First-principles data

| Crystal | System | Method | Remark | Result |
|---|---|---|---|---|
| O-terminated TiN(111) with 1 ML O on the sites of the next N layer and H on 1/3 of the O atoms | reaction Ru(dmbd)(CO)3 → Ru(dmbd)(CO)2* + CO (Ru(dmbd)(CO)3 = tricarbonyl(2,3-dimethylbutadiene)ruthenium), 0.93 nm² cell | optB88-vdW//r2SCAN+rVV10 | not checked against measurements | energy of the separated products relative to the separated reactants 1.63 eV |
| a-HfO2 slab with 6.7 surface OH per nm² | reaction CHO2* + H2O → HCOOH + OH* at a full inhibitor layer of HCOOH (bound by HCOOH + OH* → CHO2* + H2O; 6.7 per nm²), 1.19 nm² cell | HSE06-D3(BJ)//r2SCAN+rVV10 | r2SCAN+rVV10 missed its lab check on layers' densities and losses; one patch of a glass that a learned potential made | reaction energy with the products still adsorbed, referenced to the separated reactants -0.24 eV; energy of the separated products relative to the separated reactants 0.40 eV; desorption energy E_des of the gas-phase product 0.65 eV |
| clean (110) surface of copper | reaction MoCl5 → MoCl5* (between the inhibitors) at a full inhibitor layer of butanethiol (bound by BuSH → C4H9S* + ½ H2; 5.6 per nm²), less one molecule per cell,, 1.08 nm² cell | optB88-vdW//r2SCAN+rVV10 | not checked against measurements; the inhibitors move aside, over an unknown barrier | reaction energy with the products still adsorbed, referenced to the separated reactants -2.34 eV |
| model of the native oxide film on cobalt, wurtzite CoO(0001) with bridging OH at a surface density of 5.7 nm⁻² | reaction Ru(PhEt)(Et-chd) → C16H21Ru* + H* (by C-H scission, and then H2O leaves to the gas, taking the surface's OH with it; Ru(PhEt)(Et-chd) = (1-ethyl-1,4-cyclohexadiene)(ethylbenzene)ruthenium), 1.40 nm² cell | optB88-vdW//r2SCAN+rVV10 | not checked against measurements; this method nearly closes the oxide's gap | reaction energy with the products still adsorbed, referenced to the separated reactants -0.46 eV; energy of the separated products relative to the separated reactants 0.47 eV; desorption energy E_des of the gas-phase product 0.93 eV |
| amorphous InGaZnO4 with 6.9 OH per nm² | reaction O-H* + Ru(EtCp)2 → O-Ru(EtCp)* + EtCpH (Ru(EtCp)2 = bis(ethylcyclopentadienyl)ruthenium) at a full inhibitor layer of aniline (bound by aniline + OH* → C6H6N* + H2O; 4.3 per nm²), less one molecule per cell,, 1.16 nm² cell | r2SCAN+rVV10 | not checked against measurements; a spectator ligand has slipped on or left its metal; one patch of a glass that a learned potential made; the slab has a lower form | reaction energy with the products still adsorbed, referenced to the separated reactants 2.32 eV |
| a-SiO2 slab with 4.1 surface OH per nm² | reaction C10H23OSi* + H* → C10H24OSi at a full inhibitor layer of (dimethylamino)dimethyl(octyl)silane (bound by SiMe2(nOct)(NMe2) + H* → SiC10H23* + C2H7N; 2.8 per nm²), 1.45 nm² cell | r2SCAN+rVV10 | this method missed its lab check on layers' densities and losses; one patch of a glass that a learned potential made; the slab has a lower form | reaction energy to the adsorbed products 1.83 eV; ΔE_rxn (separated products) 2.97 eV; desorption energy E_des of the gas-phase product 1.14 eV |
| W(110)-(2×1)-O (0.5 ML, threefold hollow sites) | reaction Ru(EtCp)2 → C14H17Ru* + H* (by C-H scission, on the surface's metal atoms; Ru(EtCp)2 = bis(ethylcyclopentadienyl)ruthenium), 1.13 nm² cell | r2SCAN+rVV10 | not checked against measurements | reaction energy with the products still adsorbed, referenced to the separated reactants -1.48 eV |
| amorphous Si3N4 with 4.3×10¹⁴ cm⁻² NH2 and 4.3×10¹⁴ cm⁻² NH | reaction N-H* + HfCp(NMe2)3 → N-Hf(C5H5)(NMe2)2* + HNMe2 (HfCp(NMe2)3 = (cyclopentadienyl)tris(dimethylamido)hafnium), 1.16 nm² cell | optB88-vdW//r2SCAN+rVV10 | not checked against measurements; its edge-sharing tetrahedra may be unusually reactive; one patch of a glass that a learned potential made; the slab has a lower form | reaction energy with the products still adsorbed, referenced to the separated reactants -1.11 eV; energy of the separated products relative to the separated reactants -0.96 eV; desorption energy E_des of the gas-phase product 0.15 eV |
| clean (0001) surface of ruthenium | reaction Ru(acac)3 → C15H20O6Ru* + H* (by C-H scission; Ru(acac)3 = tris(acetylacetonato)ruthenium) at a full inhibitor layer of butanethiol (bound by BuSH → C4H9S* + ½ H2; 5.7 per nm²), less one molecule per cell,, 1.57 nm² cell | r2SCAN+rVV10 | not checked against measurements; a product has no bond to the surface, and might desorb | reaction energy with the products still adsorbed, referenced to the separated reactants -0.11 eV |
| clean TiSi2(001) with the C54 structure | reaction C5H4N* + H2 → pyridine + H* at a full inhibitor layer of pyridine (bound by pyridine → C5H4N* + H*; 3.8 per nm²), 1.57 nm² cell | optB88-vdW//r2SCAN+rVV10 | r2SCAN+rVV10 missed its lab check on layers' densities and losses; the slab has a lower form | reaction energy from the separated reactants to the separated products, with the surface annealed 1.49 eV |
| amorphous MoO3 with an OH density of 4.1 nm⁻², as a model of native Mo oxide | reaction O-H* + MoO2Cl2 → O-MoO2Cl* + HCl at a full inhibitor layer of pyridine (bound by pyridine → C5H4N* + H*; 2.0 per nm²), less one molecule per cell,, 1.46 nm² cell | rev-vdW-DF2//r2SCAN+rVV10 | not checked against measurements; a structure isn't fully relaxed; one patch of a glass that a learned potential made | reaction energy with the products still adsorbed, referenced to the separated reactants -1.06 eV |
| Si(100)-(2×1), with one NH2 and one H on each dimer, and every NH2 on the same side of the row | reaction Si-H* + Ru(tmm)(CO)3 → Si-Ru(CO)3(tmm·H)* (Ru(tmm)(CO)3 = tricarbonyl(trimethylenemethane)ruthenium), 1.18 nm² cell | r2SCAN+rVV10 | not checked against measurements | reaction energy with the products still adsorbed, referenced to the separated reactants -0.55 eV |
| bare NiSi(010), in the setting Pnma, whose b is the shortest axis | reaction MoF6 → MoF5* + F*, 1.13 nm² cell | optB88-vdW//r2SCAN+rVV10 | not checked against measurements; the slab has a lower form | reaction energy with the products still adsorbed, referenced to the separated reactants -2.49 eV |
| clean (110) surface of molybdenum | reaction WCl5 → WCl4* + Cl*, 1.12 nm² cell | rev-vdW-DF2//r2SCAN+rVV10 | not checked against measurements; a structure isn't fully relaxed | energy change from isolated reactants to adsorbed products, surface annealed -6.81 eV |
| AlN(0001), with NH2 on three in four of the top Al atoms and NH3 on the rest, carrying the product of Ru(chd)(CO)3 → Ru(chd)(CO)2* + CO | reaction Ru(chd)(CO)2* + H2 → Ru(chd)(CO)(H2)* + CO (with further changes of bonds), 1.00 nm² cell | optB88-vdW//r2SCAN+rVV10 | not checked against measurements; the polar slab has an unscreened field; the reference surface relaxed to a lower form; the surface rearranged as it relaxed | reaction energy with the products still adsorbed, referenced to the separated reactants 1.37 eV; energy of the separated products relative to the separated reactants 1.63 eV; desorption energy E_des of the gas-phase product 0.26 eV |